First-principles data

CsRbAgBi (space group Ama2, no. 40); r2SCAN+rVV10; atomic volume: 40.7 A^3/atom
La3HfSe6 (space group Pnnm, no. 58); r2SCAN+rVV10; density of states at the Fermi energy: 0.22 per eV per atom
ScTiB3 (space group Cmcm, no. 63); r2SCAN meta-GGA; formation enthalpy: -0.87 eV/atom
La2CuPN (space group P21/m, no. 11); r2SCAN meta-GGA; average partial charge on lanthanum by Bader partitioning: 1.60 e; average partial charge on copper by Bader partitioning: -0.02 e; average partial charge on phosphorus by Bader partitioning: -1.47 e; average partial charge on nitrogen by Bader partitioning: -1.70 e
Ag6TeS2 (space group C2/c); r2SCAN meta-GGA; shortest Ag–S bond length: 2.45 Å; shortest Ag–Te bond length: 2.72 Å
MgAu2Sn (space group Cmcm, no. 63); r2SCAN meta-GGA; 5d-projected local density of states at the Fermi level per eV per gold atom: 0.079; 5s-projected local density of states at the Fermi level per eV per tin atom: 0.088; 5p-projected local density of states at the Fermi level per eV per tin atom: 0.47
hexagonal perovskite caesium copper trichloride (space group P6122, no. 178); r2SCAN+U+rVV10; average partial charge on cesium by Bader partitioning: 0.88 e; average partial charge on copper by Bader partitioning: 1.01 e; average partial charge on chlorine by Bader partitioning: -0.63 e
Rb2PuO2F4 (space group C2/m, no. 12); r2SCAN meta-GGA; calculated E_g^dir: 1.69 eV; calculated energy gap including spin-orbit interaction: 1.58 eV
Tm4Mn4Sn7 (space group I4/mmm, no. 139); r2SCAN meta-GGA (remark: metallic, and in good metals electrons carry most of the heat); B/G ratio: 1.48; longitudinal speed of sound: 3.95 km s⁻¹; transverse speed of sound: 2.35 km s⁻¹; average sound speed v_avg: 2.60 km s⁻¹; Debye temperature θ_D: 276 K; minimum lattice contribution to the thermal conductivity: 0.61 W/(m K)
Mg2Rh2PdZn5 (space group P4/mbm); r2SCAN meta-GGA; Drude plasma energy ħΩ_p: 4.05 eV; root-mean-square Fermi velocity: 5.13 ×10⁵ m/s; ρ_0λ product: 16.9 ×10⁻¹⁶ Ω m²; smallest principal plasma frequency: 3.64 eV; maximum Drude plasma frequency: 4.76 eV; figure of merit ρλ along the optimal transport axis: 13.5 ×10⁻¹⁶ Ω m²
La3Rh4P4 (space group Immm, no. 71); r2SCAN meta-GGA; free-carrier plasma energy without interband screening: 2.34 eV; lowest bare plasma energy over all polarisations: 2.22 eV; lowest bulk plasmon energy: 15.57 eV; solar absorptance at zero transmittance: 53 %; luminous transmittance T_lum for a 10 nm thin film: 27 %; width of the hyperbolic region: 0.00 eV
K3LiPa3Se8 (space group R-3m, no. 166); r2SCAN+rVV10; Pa-site μ_spin magnitude (incl. SOC): 0.79 Bohr magnetons; net spin moment μ_S from a spin-orbit calculation: 2.71 μB per formula unit
Sr3Ga2ZrO8 (space group P-3m1, no. 164); r2SCAN meta-GGA; average electron effective mass: 0.48 m_e
Na2CoTiF8 (space group Cmmm, no. 65); r2SCAN+U; electron density-of-states effective mass: 35 m_e; effective density of states for electrons at T = 300 K: 5.2e+21 per cm³; energy difference from the first conduction band to the next with the same spin: 0.04 eV; hole DOS effective mass: 33 m_e; 300 K effective density of valence-band states N_V: 4.7e+21 per cm³; spacing between the uppermost valence band and the next one of like spin: 0.71 eV
Ti5Co4Rh (space group P4/mmm); r2SCAN meta-GGA; shear modulus μ: 84.0 GPa; elastic modulus: 216 GPa; Poisson coefficient: 0.29; D_calc: 7.04 g/cm^3; K: 169 GPa; universal anisotropy factor A_U: 0.01
Sc2MgCBi (space group P4/mmm); r2SCAN meta-GGA; wavelength of the reflectance dip: 740 nm; R at the reflectance dip: 37 %
Li2NpSnCl8 (space group P-1, no. 2); r2SCAN+rVV10 shifted to the HSE06 gap; refractive index at 589 nm in a direction 29° from the b axis: 1.85; refractive index at 589 nm in a direction 31° from the a axis: 1.96; index of refraction at 589 nm for light polarized 6° from the c-axis: 2.05
Mn2IrSi (space group F-43m, no. 216), 193Ir Mössbauer parameters; r2SCAN meta-GGA; iridium isomer shift referenced to metallic iridium: 0.21 mm/s
K2Na4BiSb (space group P-6m2, no. 187); HSE06 hybrid DFT; calculated energy band gap: 0.46 eV
Ti6Bi2As (space group P-62m); r2SCAN meta-GGA; 3d-projected local density of states at the Fermi level per eV per titanium atom: 1.17; 6s-projected local density of states at the Fermi level per eV per bismuth atom: 0.011; 6p-projected local density of states at the Fermi level per eV per bismuth atom: 0.094; 4s-projected local density of states at the Fermi level per eV per arsenic atom: 0.003; 4p-projected local density of states at the Fermi level per eV per arsenic atom: 0.062
Ba4SrLa3Te8 (space group R-3m, no. 166); r2SCAN+rVV10; calculated energy band gap: 0.00 eV
LiCe3SiS7 (space group P63); r2SCAN meta-GGA; electron density-of-states effective mass: 7.9 m_e; effective density of states for electrons at T = 300 K: 5.6e+20 per cm³; energy difference from the first conduction band to the next with the same spin: 0.00 eV; separation between the spin-up and spin-down conduction band minima: 0.26 eV; hole DOS effective mass: 27 m_e; 300 K effective density of valence-band states N_V: 3.5e+21 per cm³
LiHgAsCl6 (space group C2, no. 5); r2SCAN + spin-orbit coupling; r2SCAN+SOC band gap: 2.60 eV
HgNi2S3 (space group P-3m1, no. 164); r2SCAN meta-GGA; calculated energy band gap: 0.00 eV
Y4Ga2Sn5 (space group P2/m, no. 10); r2SCAN meta-GGA; Re ε_r at 633 nm wavelength: -0.79; imaginary part of the relative permittivity at 633 nm: 23
Ba2Ca(VO)2(PO4)4 (space group Pc, no. 7); r2SCAN shifted to the HSE06 gap; index of refraction at 589 nm for light polarized 38° from the c-axis: 1.89; refractive index n_b at 589 nm: 1.90; refractive index at 589 nm in a direction 51° from the a axis: 1.95
CaAg2In3 (space group Immm, no. 71); r2SCAN meta-GGA; formation enthalpy: -0.28 eV/atom
CeNpS3 (space group Pnma, no. 62); r2SCAN meta-GGA; electron effective mass along [001]: 0.79 m_e; effective mass of electrons along the crystallographic b axis: 0.80 m_e; electron effective mass along the a axis: 1.0 m_e
Mg2In3Bi2 (space group C2/m, no. 12); r2SCAN+rVV10; shortest Mg–Bi bond length: 3.03 Å; shortest Mg–In bond length: 3.04 Å
ZrRh3Ge2 (space group P63/mmc, no. 194); r2SCAN meta-GGA (remark: metallic, and in good metals electrons carry most of the heat); B/G ratio: 2.65; longitudinal speed of sound: 5.54 km s⁻¹; transverse speed of sound: 2.78 km s⁻¹; average sound speed v_avg: 3.11 km s⁻¹; Debye temperature θ_D: 374 K; minimum lattice contribution to the thermal conductivity: 1.0 W/(m K)
La2RhCu4Ga3 (space group P-4m2, no. 115); r2SCAN meta-GGA; colour parameter L*: 81; CIELAB a* (+ red, − green): -1; b*: 10; CIELAB chroma: 10
K2USb2S6 (space group C2/m); r2SCAN+rVV10; occupied Sb 5s band centre relative to the VBM: -8.21 eV; 5p orbital population per Sb atom (occupied states): 2.2; 3p orbital population per S atom (occupied states): 4.7; occupied S 3p band centre relative to the VBM: -2.93 eV